Calculated properties

AuCu$_5$Sn$_3$Bi$_3$ (#156), neutral antisite Au on the Sn sublattice (Au$_{\mathrm{Sn}}$) (site 2 of 3), relative to the pure elements, supercell of 36 atoms
functional: r2SCAN
formation energy: 0.32 eV

Cs$_4$SnPb$_3$Br$_{12}$ (#87)
functional: HSE06
density: 4.529 g/cm³
mean distance to the nearest neighbour: 3.134 Å
lattice constant a: 11.67 Å
lattice constant c: 12.01 Å
mean distance from Pb to its 6 nearest neighbours: 3.007 Å
mean distance from Sn to its 6 nearest neighbours: 2.963 Å

CaLaCuTe3 (Cmcm)
functional: HSE06
calculated widest gap near the Fermi level: 1.300 eV
calculated gap between filled and empty levels: 1.300 eV

(001) TiTaSb surface (#139), film 7.1 angstroms in thickness
functional: PBEsol
surface energy: 0.89 J/m²

KCdAs (P4/nmm), (100) surface, 9.0 Å film
functional: HSE06
electron affinity: 2.62 eV

Ta$_3$Si$_5$C$_8$ (#156)
functional: LDA
density of states within about 0.4 eV of the Fermi level: 0.317 states/eV per atom

TiNiAl$_2$ (#156)
functional: PBEsol
density of states within about 0.2 eV of the Fermi level: 0.535 states/eV per atom
mean Fermi velocity: 2.077 10⁵ m/s
shear modulus (Hill average): 53.23 GPa
Young's modulus (Hill average): 139.1 GPa
elastic constant C11: 183.2 GPa
elastic constant C12: 83.93 GPa

PdAu3Cu2In3 (P-62m), neutral N interstitial, 27-atom cell, from the pure elements
functional: r2SCAN
formation energy: 2.17 eV

niobium ditelluride (NbTe$_2$) (#187), freestanding sheet, N = 2 layers
functional: rVV10
density of states within about 0.2 eV of the Fermi level: 1.050 states/eV per atom

Hf$_3$TiAl$_8$ (#160), substitutional Zr impurity at the Ti site (Zr$_{\mathrm{Ti}}$), sublattice concentration 1/4
functional: OFR2
remark: doubtful: it includes the strain energy of another functional's geometry
substitution energy: -0.66 eV

2H-tantalum diselenide (#194), substitutional I impurity at the Se site (I$_{\mathrm{Se}}$), sublattice concentration 1/16
functional: HSE06+D3(BJ)
remark: doubtful: the cells may differ in a second way, such as a distortion that only some of them made, so their differences needn't come from the stated change
substitution energy: -0.37 eV

Y2Pt3ZnGa4 (C222), Cu substituting for Pt (4-fold site), 1 in 9
functional: HSE06
density of states within about 0.4 eV of the Fermi level: 0.415 states/eV per atom

Ta2NbVN4 (P-6m2)
functional: LDA
remark: doubtful: it includes the strain energy of another functional's geometry
formation energy: -1.77 eV per atom

(100) Ti$_2$TaGe$_2$ surface (#127), film 10.2 angstroms in thickness
functional: HSE06
remark: doubtful: it includes the strain energy of another functional's geometry
surface energy: 2.60 J/m²

Ba$_2$Ca$_2$SbBiS (#107)
functional: MACE-MPA-0 (machine-learned potential)
formation energy: -1.34 eV per atom

(010) BaMg$_5$Pt$_2$ surface (#71), film 12.2 angstroms in thickness
functional: HSE06
remark: doubtful: it includes the strain energy of another functional's geometry
surface energy: 0.72 J/m²

TiVCrMn (F-43m), neutral Cr-on-V antisite, 32-atom cell
functional: r2SCAN
density of states within about 0.4 eV of the Fermi level: 1.151 states/eV per atom

(101) NbV$_4$Pt$_5$ surface (#123), film 10.7 angstroms in thickness
functional: r2SCAN
remark: doubtful: the cells may differ in a second way, such as a distortion that only some of them made, so their differences needn't come from the stated change
density of states within about 0.2 eV of the Fermi level: 0.913 states/eV per atom

(10$\bar{1}$0) LaPtPdIn surface (#186), film 12.0 angstroms in thickness
functional: r2SCAN
mean distance to the nearest neighbour: 2.785 Å
distance between the film's outermost nuclei: 10.23 Å
shortest distance between two atoms: 2.663 Å

(110) Sr$_3$Al$_2$Ge$_4$ surface (#12), film 11.8 angstroms in thickness
functional: optB88-vdW
remark: doubtful: it includes the strain energy of another functional's geometry
surface energy: 0.83 J/m²

Ti$_3$TaRu$_2$ (#123), neutral antisite Ta on the Ru sublattice (Ta$_{\mathrm{Ru}}$), calculated in a cell of 24 atoms
functional: r2SCAN+SOC
density of states within about 0.4 eV of the Fermi level: 0.783 states/eV per atom

(100) Rb$_2$PdH$_4$ surface (#136), film 5.8 angstroms in thickness
functional: r2SCAN+D3(BJ)
ionization energy: 4.49 eV

AsSeCl (#11), freestanding sheet, number of layers: 1
functional: HSE06+D3
mean distance to the nearest neighbour: 2.523 Å
height between the outermost atoms: 3.375 Å
lattice constant a: 3.718 Å
lattice constant b: 6.470 Å

IrSn4 (Ccce)
functional: PBEsol
remark: doubtful
density of states within about 0.2 eV of the Fermi level: 0.395 states/eV per atom

RbGaSbH (#156), substitutional Bi impurity at the Sb site (Bi$_{\mathrm{Sb}}$), sublattice concentration 1/9
functional: r2SCAN+D3(BJ)
remark: doubtful: it includes the strain energy of another functional's geometry
substitution energy: 0.37 eV

calcium nitride fluoride (Ca$_2$NF) (#227)
functional: r2SCAN
formation energy: -2.26 eV per atom

TlHBr$_2$, (100) surface slab, slab thickness of about 7 Å, indexed in the ordered cell, Br atoms nearest the surface replaced with I
functional: HISS+SOC
ionization energy: 6.48 eV

Bi2Al4O9 (Pbam), Ru substituting for Bi, 1 in 4
functional: r2SCAN
net spin moment of the cell: 1 μB
largest spin moment on one atom: 0.644 μB

IrBi₃O₇ (Cmcm), N_O center (site 2 of 4), 1 in 28
functional: SevenNet-l3i5 (machine-learned potential)
substitution energy: 2.63 eV

ScPdSn (P-62c), neutral Sc-on-Pd antisite (10-fold site), 36-atom cell
functional: PBEsol
density of states within about 0.4 eV of the Fermi level: 0.516 states/eV per atom

β-V2O5 (P21/m), Gd substituting for V (9-fold site), 1 in 8
functional: r2SCAN+D3(BJ)
substitution energy: -0.42 eV

Nb2VC2 (P4/mbm)
functional: PET-MAD-S 1.6 (machine-learned potential)
formation energy: -0.42 eV per atom